Relaxed structures from a DFT study of TaCl5 adsorbed on hydroxylated monoclinic HfO2(001), with 7.6 bridging OH per nm²

They can include metastable forms and reference structures, such as a clean host or a free molecule. Learned potentials proposed many of the starting structures, and made any amorphous part.

A slab (Cl5H16Hf32O72Ta), relaxed in r2SCAN+rVV10 with the first 36 atoms held:
126
Lattice="10.179 0 0 0 10.3684 0 0 0 32" pbc="T T F"
H 3.292 1.962 5
H 8.381 1.962 5.001
H 3.289 7.146 5
H 8.379 7.145 5
O 3.831 1.323 5.473
O 8.92 1.323 5.473
O 3.829 6.508 5.472
O 8.919 6.507 5.472
H 0.565 0.193 5.641
H 5.654 0.192 5.641
H 0.564 5.377 5.64
H 5.653 5.374 5.643
O 4.339 3.885 5.775
O 9.429 3.885 5.775
O 4.34 9.069 5.774
O 9.429 9.069 5.774
O 1.188 0.791 6.1
O 6.277 0.791 6.099
O 1.187 5.975 6.099
O 6.276 5.973 6.1
Hf 2.993 4.966 6.691
Hf 8.083 4.966 6.691
Hf 2.994 10.15 6.691
Hf 8.083 10.15 6.691
Hf 5.069 2.405 6.925
Hf 10.159 2.406 6.925
Hf 5.069 7.59 6.924
Hf 10.158 7.59 6.924
O 1.733 3.438 7.218
O 6.823 3.437 7.218
O 1.733 8.621 7.218
O 6.823 8.621 7.218
O 3.591 1.225 8.029
O 8.681 1.225 8.029
O 3.591 6.409 8.028
O 8.681 6.409 8.028
O 4.035 3.884 8.307
O 9.122 3.885 8.308
O 4.037 9.069 8.315
O 9.119 9.07 8.328
O 0.813 1.643 8.838
O 5.914 1.631 8.822
O 0.818 6.83 8.826
O 5.913 6.82 8.819
Hf 2.463 2.772 9.198
Hf 7.552 2.77 9.199
Hf 2.459 7.961 9.204
Hf 7.546 7.957 9.21
Hf 4.695 5.406 9.646
Hf 9.789 5.405 9.646
Hf 4.71 0.216 9.655
Hf 9.795 0.218 9.668
O 1.296 4.26 9.935
O 6.369 4.237 9.953
O 1.303 9.448 9.951
O 6.393 9.438 9.97
O 3.141 1.328 10.595
O 8.217 1.335 10.623
O 3.132 6.519 10.593
O 8.221 6.518 10.595
O 3.616 3.847 10.865
O 8.703 3.851 10.861
O 3.632 9.034 10.891
O 8.711 9.039 10.928
O 0.368 0.905 11.535
O 5.483 0.927 11.511
O 0.368 6.098 11.507
O 5.469 6.117 11.49
Hf 2.052 4.95 11.809
Hf 7.141 4.959 11.804
Hf 2.066 10.128 11.844
Hf 7.151 10.137 11.857
Hf 4.263 2.38 12.25
Hf 9.365 2.402 12.259
Hf 4.294 7.581 12.27
Hf 9.399 7.575 12.286
O 0.831 3.529 12.608
O 0.888 8.668 12.605
O 5.977 8.691 12.634
O 5.905 3.556 12.665
O 2.708 1.291 13.162
O 2.733 6.462 13.156
O 7.808 6.454 13.165
O 7.777 1.281 13.252
O 3.151 3.942 13.422
O 8.231 3.945 13.411
O 3.195 9.133 13.48
O 8.297 9.121 13.569
O 5.004 1.708 14.171
O 10.058 1.762 14.192
O 5.068 6.814 14.184
O 10.13 6.875 14.214
Hf 1.653 2.766 14.536
Hf 6.699 2.778 14.489
Hf 1.715 7.9 14.525
Hf 6.763 7.894 14.514
Hf 3.75 5.359 14.788
Hf 8.85 5.378 14.784
Hf 3.729 0.258 14.875
Hf 8.912 0.263 14.857
O 0.443 9.487 15.243
O 5.459 9.341 15.28
O 0.466 4.388 15.353
O 5.569 4.356 15.374
O 2.216 1.235 15.647
O 2.373 6.399 15.692
O 7.606 6.558 15.739
H 1.035 10.1 15.733
O 7.237 1.143 15.809
H 1.104 5.009 15.771
O 8.008 3.742 15.911
O 2.942 3.777 15.951
H 6.162 4.843 15.971
O 2.894 8.983 15.972
H 5.242 9.036 16.186
O 7.935 9.193 16.256
H 3.436 3.185 16.531
H 8.527 3.212 16.533
H 8.434 8.518 16.739
H 2.81 8.87 16.922
Cl 9.601 1.218 17.204
Cl 4.728 1.251 17.201
Ta 7.101 0.312 17.579
Cl 5.608 8.898 18.225
Cl 7.083 2.063 19.061
Cl 8.451 9.481 19.131

A slab (Cl5H16Hf32O72Ta), relaxed in r2SCAN+rVV10 with the first 36 atoms held:
126
Lattice="10.179 0 0 0 10.3684 0 0 0 32" pbc="T T F"
H 3.292 1.962 5
H 8.381 1.962 5.001
H 3.289 7.146 5
H 8.379 7.145 5
O 3.831 1.323 5.473
O 8.92 1.323 5.473
O 3.829 6.508 5.472
O 8.919 6.507 5.472
H 0.565 0.193 5.641
H 5.654 0.192 5.641
H 0.564 5.377 5.64
H 5.653 5.374 5.643
O 4.339 3.885 5.775
O 9.429 3.885 5.775
O 4.34 9.069 5.774
O 9.429 9.069 5.774
O 1.188 0.791 6.1
O 6.277 0.791 6.099
O 1.187 5.975 6.099
O 6.276 5.973 6.1
Hf 2.993 4.966 6.691
Hf 8.083 4.966 6.691
Hf 2.994 10.15 6.691
Hf 8.083 10.15 6.691
Hf 5.069 2.405 6.925
Hf 10.159 2.406 6.925
Hf 5.069 7.59 6.924
Hf 10.158 7.59 6.924
O 1.733 3.438 7.218
O 6.823 3.437 7.218
O 1.733 8.621 7.218
O 6.823 8.621 7.218
O 3.591 1.225 8.029
O 8.681 1.225 8.029
O 3.591 6.409 8.028
O 8.681 6.409 8.028
O 4.036 3.884 8.316
O 9.119 3.886 8.329
O 4.035 9.068 8.306
O 9.121 9.069 8.308
O 0.819 1.644 8.823
O 5.914 1.633 8.818
O 0.814 6.824 8.835
O 5.914 6.814 8.82
Hf 2.459 2.777 9.205
Hf 7.546 2.773 9.211
Hf 2.463 7.955 9.198
Hf 7.552 7.954 9.199
Hf 4.695 0.221 9.646
Hf 9.788 0.222 9.645
Hf 4.71 5.4 9.655
Hf 9.795 5.402 9.668
O 1.294 9.441 9.936
O 1.299 4.26 9.954
O 6.392 4.252 9.972
O 6.367 9.419 9.956
O 3.133 1.335 10.592
O 8.221 1.333 10.596
O 3.141 6.511 10.596
O 8.216 6.519 10.623
O 3.63 3.85 10.891
O 8.709 3.855 10.929
O 3.615 9.03 10.867
O 8.702 9.037 10.863
O 0.375 0.924 11.498
O 5.471 0.937 11.487
O 0.37 6.096 11.531
O 5.485 6.114 11.508
Hf 2.065 4.946 11.845
Hf 2.051 10.134 11.808
Hf 7.139 10.143 11.806
Hf 7.151 4.955 11.857
Hf 4.294 2.398 12.269
Hf 9.398 2.388 12.286
Hf 4.26 7.559 12.254
Hf 9.366 7.588 12.261
O 0.875 3.499 12.617
O 5.972 3.515 12.639
O 0.823 8.726 12.613
O 5.9 8.741 12.669
O 2.734 1.275 13.155
O 7.807 1.271 13.166
O 2.703 6.472 13.164
O 7.78 6.465 13.252
O 3.151 9.121 13.424
O 8.228 9.129 13.415
O 3.187 3.95 13.479
O 8.297 3.937 13.574
O 5.079 1.624 14.172
O 10.143 1.668 14.203
O 5.007 6.878 14.171
O 10.065 6.944 14.19
Hf 1.716 2.719 14.522
Hf 6.761 2.717 14.515
Hf 1.655 7.959 14.54
Hf 6.697 7.958 14.487
Hf 3.759 0.178 14.783
Hf 8.847 0.197 14.785
Hf 3.718 5.439 14.89
Hf 8.919 5.448 14.858
O 5.434 4.14 15.291
O 0.418 4.266 15.261
O 5.567 9.536 15.373
O 0.457 9.568 15.374
O 2.434 1.264 15.706
O 7.617 1.39 15.741
O 2.246 6.464 15.657
O 7.252 6.332 15.811
H 1.088 10.153 15.84
H 0.966 4.746 15.912
O 7.997 8.932 15.917
O 2.811 3.848 16.016
O 2.93 8.998 15.965
H 6.151 9.992 16
H 5.311 3.899 16.235
O 7.92 4.02 16.265
H 3.416 8.391 16.535
H 8.519 8.406 16.54
H 8.409 3.331 16.74
H 3.127 3.361 16.782
Cl 9.618 6.39 17.204
Cl 4.759 6.452 17.21
Ta 7.116 5.521 17.591
Cl 5.61 3.723 18.229
Cl 7.118 7.289 19.055
Cl 8.443 4.317 19.151

A slab (Cl5H16Hf32O72Ta), relaxed in r2SCAN+rVV10 with the first 36 atoms held:
126
Lattice="10.179 0 0 0 10.3684 0 0 0 32" pbc="T T F"
H 3.292 1.962 5
H 8.381 1.962 5.001
H 3.289 7.146 5
H 8.379 7.145 5
O 3.831 1.323 5.473
O 8.92 1.323 5.473
O 3.829 6.508 5.472
O 8.919 6.507 5.472
H 0.565 0.193 5.641
H 5.654 0.192 5.641
H 0.564 5.377 5.64
H 5.653 5.374 5.643
O 4.339 3.885 5.775
O 9.429 3.885 5.775
O 4.34 9.069 5.774
O 9.429 9.069 5.774
O 1.188 0.791 6.1
O 6.277 0.791 6.099
O 1.187 5.975 6.099
O 6.276 5.973 6.1
Hf 2.993 4.966 6.691
Hf 8.083 4.966 6.691
Hf 2.994 10.15 6.691
Hf 8.083 10.15 6.691
Hf 5.069 2.405 6.925
Hf 10.159 2.406 6.925
Hf 5.069 7.59 6.924
Hf 10.158 7.59 6.924
O 1.733 3.438 7.218
O 6.823 3.437 7.218
O 1.733 8.621 7.218
O 6.823 8.621 7.218
O 3.591 1.225 8.029
O 8.681 1.225 8.029
O 3.591 6.409 8.028
O 8.681 6.409 8.028
O 4.034 3.885 8.306
O 9.124 3.886 8.306
O 4.038 9.072 8.31
O 9.123 9.07 8.323
O 0.812 1.643 8.838
O 5.903 1.65 8.836
O 0.818 6.829 8.825
O 5.902 6.835 8.841
Hf 2.463 2.769 9.198
Hf 7.556 2.771 9.2
Hf 2.46 7.96 9.198
Hf 7.548 7.962 9.211
Hf 4.695 5.398 9.649
Hf 9.789 5.405 9.645
Hf 4.712 0.214 9.654
Hf 9.792 0.217 9.668
O 1.296 4.259 9.933
O 6.382 4.251 9.941
O 1.302 9.448 9.946
O 6.417 9.474 9.937
O 3.14 1.325 10.597
O 8.212 1.332 10.628
O 3.131 6.52 10.59
O 8.216 6.514 10.599
O 3.613 3.837 10.862
O 8.708 3.845 10.859
O 3.635 9.03 10.871
O 8.72 9.035 10.915
O 0.364 0.906 11.536
O 5.462 0.886 11.545
O 0.37 6.1 11.503
O 5.432 6.055 11.526
Hf 2.052 4.948 11.806
Hf 7.145 4.958 11.801
Hf 2.065 10.128 11.833
Hf 7.156 10.126 11.852
Hf 4.296 7.588 12.249
Hf 4.26 2.378 12.256
Hf 9.363 2.402 12.264
Hf 9.396 7.573 12.284
O 6.056 8.57 12.51
O 0.826 3.536 12.613
O 5.93 3.519 12.64
O 0.881 8.672 12.605
O 2.696 1.288 13.165
O 2.737 6.456 13.154
O 7.807 6.45 13.175
O 7.777 1.276 13.264
O 3.156 3.945 13.416
O 8.235 3.951 13.409
O 3.193 9.137 13.439
O 8.314 9.126 13.559
O 4.968 1.769 14.207
O 10.062 1.768 14.199
O 5.028 6.907 14.232
O 10.14 6.861 14.209
Hf 1.659 2.779 14.544
Hf 6.698 2.78 14.479
Hf 1.73 7.891 14.509
Hf 6.764 7.888 14.495
Hf 3.758 5.371 14.78
Hf 8.86 5.371 14.788
Hf 3.695 0.258 14.866
Hf 8.945 0.254 14.859
O 5.587 9.569 14.972
H 6.164 10.336 15.174
O 5.603 4.412 15.326
O 0.469 9.466 15.252
O 0.473 4.389 15.382
O 2.212 1.271 15.663
O 2.396 6.416 15.699
O 7.608 6.543 15.739
O 7.213 1.079 15.801
H 1.111 5.005 15.805
O 8.016 3.704 15.898
H 6.198 4.934 15.891
O 2.926 8.987 15.946
H 1.022 10.001 15.857
O 2.968 3.8 15.95
O 7.926 9.153 16.22
H 3.451 3.198 16.529
H 8.507 3.19 16.554
H 8.38 8.43 16.679
H 3.298 8.571 16.729
Cl 4.73 1.195 17.21
Cl 9.568 1.152 17.224
Ta 7.072 0.207 17.607
Cl 5.594 8.786 18.07
Cl 7.059 1.936 19.115
Cl 8.412 9.362 19.129

A slab (Cl5H16Hf32O72Ta), relaxed in r2SCAN+rVV10 with the first 36 atoms held:
126
Lattice="10.179 0 0 0 10.3684 0 0 0 32" pbc="T T F"
H 3.292 1.962 5
H 8.381 1.962 5.001
H 3.289 7.146 5
H 8.379 7.145 5
O 3.831 1.323 5.473
O 8.92 1.323 5.473
O 3.829 6.508 5.472
O 8.919 6.507 5.472
H 0.565 0.193 5.641
H 5.654 0.192 5.641
H 0.564 5.377 5.64
H 5.653 5.374 5.643
O 4.339 3.885 5.775
O 9.429 3.885 5.775
O 4.34 9.069 5.774
O 9.429 9.069 5.774
O 1.188 0.791 6.1
O 6.277 0.791 6.099
O 1.187 5.975 6.099
O 6.276 5.973 6.1
Hf 2.993 4.966 6.691
Hf 8.083 4.966 6.691
Hf 2.994 10.15 6.691
Hf 8.083 10.15 6.691
Hf 5.069 2.405 6.925
Hf 10.159 2.406 6.925
Hf 5.069 7.59 6.924
Hf 10.158 7.59 6.924
O 1.733 3.438 7.218
O 6.823 3.437 7.218
O 1.733 8.621 7.218
O 6.823 8.621 7.218
O 3.591 1.225 8.029
O 8.681 1.225 8.029
O 3.591 6.409 8.028
O 8.681 6.409 8.028
O 4.033 3.891 8.315
O 9.127 3.887 8.314
O 4.034 9.069 8.302
O 9.124 9.069 8.305
O 0.817 1.64 8.824
O 5.901 1.654 8.84
O 0.82 6.819 8.834
O 5.895 6.838 8.848
Hf 2.459 2.775 9.201
Hf 7.551 2.779 9.206
Hf 2.469 7.949 9.2
Hf 7.554 7.955 9.198
Hf 4.701 0.211 9.644
Hf 9.782 0.22 9.645
Hf 4.704 5.399 9.669
Hf 9.797 5.398 9.661
O 6.402 4.283 9.932
O 1.288 9.43 9.936
O 6.396 9.451 9.929
O 1.301 4.258 9.965
O 3.13 1.324 10.578
O 8.214 1.326 10.596
O 3.116 6.509 10.644
O 8.222 6.511 10.602
O 3.62 9.008 10.848
O 3.622 3.843 10.876
O 8.72 3.841 10.882
O 8.708 9.02 10.866
O 0.372 0.917 11.495
O 5.433 0.875 11.531
O 0.369 6.095 11.542
O 5.438 6.06 11.561
Hf 2.061 4.952 11.848
Hf 7.162 4.95 11.835
Hf 2.063 10.146 11.773
Hf 7.137 10.126 11.811
Hf 4.32 2.417 12.254
Hf 9.377 2.387 12.271
Hf 4.268 7.567 12.294
Hf 9.343 7.568 12.265
O 6.024 3.442 12.552
O 0.888 3.484 12.616
O 0.826 8.724 12.638
O 5.929 8.667 12.596
O 2.738 1.291 13.128
O 7.8 1.275 13.16
O 7.796 6.466 13.179
O 2.646 6.468 13.314
O 3.224 3.995 13.444
O 3.154 9.146 13.363
O 8.235 9.125 13.415
O 8.297 3.962 13.469
O 10.127 1.657 14.189
O 5.007 1.779 14.238
O 10.068 6.932 14.251
O 4.927 6.967 14.276
Hf 1.706 2.689 14.474
Hf 6.791 2.75 14.518
Hf 6.732 7.941 14.539
Hf 1.6 8.002 14.466
Hf 3.784 0.201 14.718
Hf 8.833 0.182 14.781
Hf 3.754 5.398 14.896
Hf 8.821 5.411 14.879
O 5.591 4.445 15.118
O 0.418 4.21 15.255
O 0.489 9.594 15.345
O 5.622 9.643 15.28
H 6.193 5.106 15.553
H 1.14 10.28 15.65
O 2.369 1.172 15.671
O 7.502 1.277 15.708
O 7.315 6.412 15.666
H 6.243 10.271 15.71
O 3.043 8.888 15.76
O 2.982 3.716 15.867
O 8.04 8.96 15.944
O 7.928 3.837 16.02
O 2.124 6.447 15.993
H 0.705 4.33 16.175
H 8.523 8.383 16.546
H 8.39 3.212 16.583
H 3.119 3.355 16.746
H 2.864 8.926 16.709
Cl 4.33 5.983 17.529
Cl 9.679 6.411 17.48
Ta 1.915 6.322 17.9
Cl 1.351 4.053 18.275
Cl 1.606 8.602 18.341
Cl 2.585 6.255 20.141

A slab (Cl5H16Hf32O72Ta), relaxed in r2SCAN+rVV10 with the first 36 atoms held:
126
Lattice="10.179 0 0 0 10.3684 0 0 0 32" pbc="T T F"
H 3.292 1.962 5
H 8.381 1.962 5.001
H 3.289 7.146 5
H 8.379 7.145 5
O 3.831 1.323 5.473
O 8.92 1.323 5.473
O 3.829 6.508 5.472
O 8.919 6.507 5.472
H 0.565 0.193 5.641
H 5.654 0.192 5.641
H 0.564 5.377 5.64
H 5.653 5.374 5.643
O 4.339 3.885 5.775
O 9.429 3.885 5.775
O 4.34 9.069 5.774
O 9.429 9.069 5.774
O 1.188 0.791 6.1
O 6.277 0.791 6.099
O 1.187 5.975 6.099
O 6.276 5.973 6.1
Hf 2.993 4.966 6.691
Hf 8.083 4.966 6.691
Hf 2.994 10.15 6.691
Hf 8.083 10.15 6.691
Hf 5.069 2.405 6.925
Hf 10.159 2.406 6.925
Hf 5.069 7.59 6.924
Hf 10.158 7.59 6.924
O 1.733 3.438 7.218
O 6.823 3.437 7.218
O 1.733 8.621 7.218
O 6.823 8.621 7.218
O 3.591 1.225 8.029
O 8.681 1.225 8.029
O 3.591 6.409 8.028
O 8.681 6.409 8.028
O 4.037 3.886 8.311
O 9.125 3.892 8.317
O 4.039 9.071 8.299
O 9.123 9.07 8.307
O 0.806 1.66 8.846
O 5.902 1.652 8.832
O 5.905 6.83 8.841
O 0.801 6.843 8.854
Hf 2.461 2.78 9.207
Hf 7.551 2.777 9.199
Hf 2.466 7.956 9.191
Hf 7.556 7.952 9.203
Hf 4.697 0.219 9.644
Hf 9.79 0.212 9.646
Hf 4.71 5.392 9.654
Hf 9.796 5.398 9.673
O 1.319 4.291 9.931
O 6.402 4.267 9.95
O 1.308 9.459 9.916
O 6.397 9.457 9.918
O 3.125 1.327 10.594
O 8.219 1.331 10.588
O 3.134 6.506 10.59
O 8.208 6.512 10.64
O 3.618 9.016 10.841
O 3.636 3.838 10.877
O 8.716 3.844 10.883
O 8.709 9.014 10.868
O 0.338 0.863 11.538
O 5.447 0.889 11.518
O 5.45 6.063 11.541
O 0.338 6.043 11.584
Hf 2.081 4.943 11.845
Hf 7.149 4.94 11.849
Hf 2.054 10.129 11.796
Hf 7.155 10.152 11.783
Hf 4.248 7.559 12.229
Hf 4.293 2.4 12.271
Hf 9.403 2.414 12.252
Hf 9.353 7.565 12.288
O 0.952 3.406 12.528
O 6.013 3.438 12.584
O 0.85 8.651 12.569
O 5.954 8.671 12.561
O 2.73 1.27 13.155
O 7.826 1.282 13.151
O 2.707 6.482 13.151
O 7.734 6.441 13.293
O 3.166 9.142 13.382
O 8.239 9.15 13.427
O 3.224 3.961 13.468
O 8.317 3.959 13.472
O 5.02 1.705 14.233
O 10.092 1.767 14.24
O 4.968 6.975 14.207
O 9.958 7.027 14.295
Hf 6.67 7.978 14.412
Hf 1.729 2.716 14.494
Hf 6.783 2.717 14.501
Hf 1.657 7.925 14.493
Hf 8.873 0.252 14.745
Hf 3.753 0.173 14.775
Hf 3.746 5.436 14.934
Hf 8.844 5.376 14.904
O 0.486 4.406 15.049
O 5.644 4.355 15.123
O 5.676 9.63 15.233
O 0.506 9.598 15.269
H 1.107 5.112 15.413
O 2.113 6.36 15.585
H 6.283 10.324 15.603
O 2.333 1.17 15.672
O 7.481 1.208 15.711
H 9.057 8.365 15.714
H 1.144 10.24 15.676
O 2.912 3.737 15.913
O 3.015 8.881 15.881
O 7.964 3.815 16.007
H 5.974 4.698 15.969
O 7.339 6.597 15.974
O 8.244 8.845 15.977
H 3.413 8.3 16.544
H 8.309 3.326 16.757
H 2.855 3.673 16.869
Cl 4.482 6.018 17.268
Cl 9.806 6.135 17.285
Ta 7.744 7.457 17.664
Cl 6.009 8.87 18.131
Cl 9.229 8.811 18.818
Cl 7.212 5.947 19.273
